{"formula": "strontium aluminum niobate", "sg": "Fm-3m", "case": "Fe atom occupying a Nb lattice site (Fe_{Nb}), 1 in 4", "xc": "WC", "cell spin magnetic moment [μ_B]": 3, "largest local spin magnetic moment μ_spin [μ_B]": 2.292}
{"formula": "Gd-Ir-In compound GdIrIn", "sg": "P31m", "case": "Ni atom occupying an Ir lattice site (Ni_{Ir}) (next to 6 Gd and 3 In), 1 in 9", "xc": "DFT-r2SCAN", "substitution energy E_sub [eV]": 0.89}
{"formula": "Hf3B2Bi", "sg": "P63/mmc", "case": "neutral missing Hf atom (v_{Hf}) (6-fold site), 36-atom cell", "xc": "HSEsol", "electronic DOS in a window of about ±0.4 eV centered on the Fermi energy [states/eV per atom]": 0.352}
{"formula": "Mo3S3SeTe2", "sg": "Cm", "case": "sheet, 1 layer", "xc": "PET-MAD-S 1.6+D3(BJ) (machine-learned potential)", "energy of cleavage [J/m²]": 0.44}
{"formula": "Cd2SeS", "sg": "P-4m2", "xc": "DFT-PBEsol", "density [g cm⁻³]": 5.266, "average distance from each atom to its closest neighbor [Å]": 2.561, "average distance between S and its 4 nearest neighbours [Å]": 2.540, "average distance between Se and its 4 nearest neighbours [Å]": 2.624}
{"formula": "rubidium sodium arsenide (RbNa5As2)", "sg": "Immm", "case": "(010) surface plane, 8.9 Å film", "xc": "DFT-r2SCAN", "calculated direct gap Eg,dir [eV]": 0.523}
{"formula": "IrBiP", "sg": "P21/c", "xc": "PET-OMat-S (machine-learned potential)", "shear modulus (VRH average) [GPa]": 70.12, "Hill Young's modulus EH [GPa]": 177.9, "isotropic Poisson ratio (VRH)": 0.269, "longitudinal wave speed cL in a polycrystal [km/s]": 4.338, "transverse acoustic velocity vT in polycrystalline form [km/s]": 2.439, "ΘD (elastic) [K]": 296.2}
{"formula": "AgPbAsS3", "sg": "P21/c", "case": "(001) surface, 7.3 Å film", "xc": "HISS+SOC", "calculated electronic band gap [eV]": 2.14}
{"formula": "Sr-Mg-In compound Sr2MgIn2", "sg": "P4/mbm", "xc": "DFT-HSE06", "electronic DOS in a window of about ±0.2 eV centered on the Fermi energy [states/eV per atom]": 0.578}
{"formula": "BiSF", "sg": "P3m1", "case": "sheet, 2 layers", "xc": "r2SCAN+D3(BJ)", "remark": "doubtful", "EA [eV]": 5.96}
{"formula": "GaAl7P3As5", "sg": "Pm", "case": "neutral Al vacancy (site 6 of 7), 32-atom cell, from the pure elements", "xc": "DFT-PBEsol", "defect formation enthalpy ΔHf [eV]": 4.39}
{"formula": "InBPAs", "sg": "Pmm2", "case": "neutral P-on-B antisite (P_{B}), 32-atom cell", "xc": "DFT (LDA)", "electronic DOS in a window of about ±0.4 eV centered on the Fermi energy [states/eV per atom]": 0.173}
{"formula": "SrPd2GaSi", "sg": "P4/nmm", "xc": "rev-vdW-DF2", "electronic DOS in a window of about ±0.4 eV centered on the Fermi energy [states/eV per atom]": 0.552}
{"formula": "Dy2CuGa", "sg": "P4/mmm", "case": "(110) surface, 4.9 Å film", "xc": "DFT-PBEsol", "remark": "not the ground state", "net spin moment [μB per atom]": 2.37}
{"formula": "magnesium indium chromium sulfide (Mg2InCr3S8)", "sg": "R-3m", "case": "Cl atom occupying a S lattice site (Cl_{S}) (next to 3 Cr and 1 Mg), 1 in 16", "xc": "DFT-PBEsol", "remark": "not the ground state; doubtful: the moment doesn't fit the electron count, so bands are partly filled on this k-mesh", "cell spin magnetic moment [μ_B]": 18.53, "largest local spin magnetic moment μ_spin [μ_B]": 2.909}
{"formula": "Sr5Ta2Sb2O15", "sg": "P3m1", "xc": "GAM", "remark": "doubtful", "CBM effective mass [mₑ]": 0.68}
{"formula": "hafnium titanium germanide (HfTiGe)", "sg": "P-62m", "xc": "DFT-HSE06", "electronic DOS in a window of about ±0.2 eV centered on the Fermi energy [states/eV per atom]": 0.365}
{"formula": "Ga5P3As2", "sg": "Imm2", "case": "neutral Ga vacancy (next to 3 As and 1 P), 50-atom cell, from the pure elements", "xc": "DFT-r2SCAN", "remark": "doubtful", "defect formation enthalpy ΔHf [eV]": 3.93}
{"formula": "magnesium tin zinc oxide (MgSn4ZnO6)", "case": "neutral Zn-on-Sn antisite (Zn_{Sn}) (site 2 of 4) in a sheet, 36-atom cell, from the pure elements", "xc": "DFT-PBEsol", "defect formation enthalpy ΔHf [eV]": 0.40}
{"formula": "Mg-Pd-Sn compound Mg2PdSn2", "sg": "I41/amd", "case": "(101) surface plane, 9.1 Å film", "xc": "DFT (LDA)", "electronic DOS in a window of about ±0.2 eV centered on the Fermi energy [states/eV per atom]": 0.222}
{"formula": "La3In4Ge", "sg": "I4/mcm", "xc": "r2SCAN+SOC", "remark": "doubtful: the cell's symmetry or starting geometry may have kept it from a lower structure", "electronic DOS in a window of about ±0.4 eV centered on the Fermi energy [states/eV per atom]": 0.613}
{"formula": "δ′-dititanium nitride", "case": "Se atom occupying a N lattice site (Se_{N}), 1 in 10", "xc": "SCAN+rVV10", "remark": "doubtful: it includes the strain energy of another functional's geometry", "substitution energy E_sub [eV]": 5.20}
{"formula": "YBiC3N6", "sg": "R3c", "xc": "DFT-r2SCAN", "volume per atom [Å³ per atom]": 17.0}
{"formula": "BeCdSn2P4", "sg": "I-4", "xc": "PET-OMat-S+D3(BJ) (machine-learned potential)", "volume per atom [Å³ per atom]": 22.1}
{"formula": "Pt-Pd-Ga compound Pt6Pd5Ga", "sg": "Immm", "case": "(001) surface plane, 5.8 Å film", "xc": "DFT-r2SCAN", "average distance from each atom to its closest neighbor [Å]": 2.692, "film thickness measured between the outermost atomic centers [Å]": 4.048, "shortest interatomic distance [Å]": 2.641}
{"formula": "Hf3CuGa3", "sg": "C2/m", "case": "Zr substituting for Hf (9-fold site), 1 in 18", "xc": "DFT-HSE06", "substitution energy E_sub [eV]": -0.26}
{"formula": "CuBC4N4", "sg": "P-43m", "case": "Ta substituting for Cu, 1 in 4", "xc": "DFT-PBEsol", "calculated largest gap near EF [eV]": 1.384, "calculated electronic gap between occupied and empty levels [eV]": 0.766}
{"formula": "tantalum cobalt phosphide (Ta4CoP)", "sg": "P4/mcc", "case": "Te atom occupying a P lattice site (Te_{P}), 1 in 4", "xc": "BEEF-vdW", "substitution energy E_sub [eV]": 3.70}
{"formula": "Nb-Ni-Al compound NbNi2Al5", "sg": "I4/mmm", "case": "(100) surface plane, 7.9 Å film", "xc": "DFT-r2SCAN", "specific surface energy [J/m²]": 1.86}
{"formula": "scandium iridium antimonide (Sc6IrSb2)", "sg": "P-62m", "case": "(10-10) surface plane, 6.6 Å film", "xc": "DFT-HSE06", "calculated electronic band gap [eV]": 0.00}
{"formula": "V3B2", "sg": "P4/mbm", "case": "Sn substituting for V (12-fold site), 1 in 18", "xc": "r2SCAN+SOC", "electronic DOS in a window of about ±0.4 eV centered on the Fermi energy [states/eV per atom]": 0.376}
{"formula": "indium gallium aluminum nitride (In4GaAl3N8)", "sg": "Pm", "case": "Cd atom occupying an In lattice site (Cd_{In}) (site 2 of 4), 1 in 8", "xc": "DFT-PBEsol", "substitution energy E_sub [eV]": 2.10}